Calculated properties

Task: estimate the PBE+D3(BJ) result for a free-standing 2D crystal of TaNbMo₂O₁₁ (space group R3m) (2 layers thick).
Answer: avg. NN distance r_NN 1.813 Å, geometric thickness (center to center of the outermost atoms) 17.65 Å and average spacing between neighboring layers 8.459 Å

Q: What does LAK give for Li₃Cl₂I(100) (space group I4/mmm) (slab thickness = 3.9 Å)?
A: The valence band maximum below the vacuum level is 5.66 eV.

Q: What does GLLB-SC give for a free-standing 2D crystal of InSe (indium monoselenide) (space group R3m) (1 monolayer)?
A: The electron effective mass is 0.21 m_e.

Q: What does MACE-MPA-0 (machine-learned potential) give for Hf_Ti in anatase titanium dioxide (1 of 10 replaced)?
A: The substitution energy E_sub is -1.44 eV.

Task: estimate the DFT-LDA result for the (11-20) surface of SnSi3 (space group P3m1) (8.1 Å film, hydrogen-capped).
Answer: valence band maximum below the vacuum level 4.88 eV

Task: estimate the GGA-PBEsol result for CrMnSb₂ (space group Pnnm).
Answer: density of electronic states g(E) within roughly 0.4 eV on either side of the Fermi level 0.629 states/eV per atom and maximum site-projected spin moment 2.888 μ_B

In the lab, ZrSiO4 (phase not stated) shows a density of 4.56 g/cm³ (tetragonal).
Task: estimate the GGA-PBE result for ZrSiO₄ (zirconium silicate) (space group Cmmm).
Answer: cell parameter a 6.414 Å, lattice parameter b 6.613 Å, unit-cell edge length c 2.984 Å, ρ 4.810 g/cc, avg. NN distance r_NN 1.867 Å and average bond length from Zr to its 6 closest atoms 2.087 Å

Task: estimate the SevenNet-0 (machine-learned potential) result for W_Ta in HfTaMoSi₆ (space group P2) (1 of 4 replaced).
Answer: substitution energy E_sub 0.07 eV

Task: estimate the AM05 result for Co₂CSe(100) (space group Pmn2₁) (slab thickness = 8.3 Å) (remark: doubtful: it includes the strain energy of another functional's geometry).
Answer: surface energy 0.62 J/m²

Q: What does rVV10 give for Bi_Ta in TaMoS₂Se₂ (space group P6̄m2) (1 of 4 replaced) (remark: doubtful: it includes the strain energy of another functional's geometry)?
A: The substitution energy E_sub is 4.35 eV.

Task: estimate the r²SCAN result for a free-standing 2D crystal of BiSbSeTe₂.
Answer: E_vac − E_CBM 4.44 eV

Task: estimate the PBE+D3(BJ) result for a free-standing 2D crystal of NbSSe (space group P3̄m1) (4 layers thick).
Answer: avg. NN distance r_NN 2.506 Å, geometric thickness (center to center of the outermost atoms) 21.48 Å and average spacing between neighboring layers 6.054 Å

Task: estimate the rev-vdW-DF2 result for PtPdSe₂S₂ (space group P1̄).
Answer: cell parameter a 5.592 Å, lattice parameter b 5.709 Å and unit-cell edge length c 7.892 Å

Q: What does GGA-PBEsol give for a (0001) thin film of La (lanthanum) (~12 Å thick, outermost La replaced by Sm)?
A: The avg. NN distance r_NN is 3.642 Å, the geometric thickness (center to center of the outermost atoms) is 8.909 Å and the distance from a substituted site to the nearest host atom in the film is 3.642 Å.

Task: estimate the GGA-PBEsol result for Hf_Ti in Ti₂Cu (space group I4/mmm) (1 of 18 replaced).
Answer: density of electronic states g(E) within roughly 0.4 eV on either side of the Fermi level 0.765 states/eV per atom

Task: estimate the r²SCAN result for LaSbO₄ (lanthanum orthoantimonate) (space group Pbcn).
Answer: formation enthalpy -2.58 eV atom⁻¹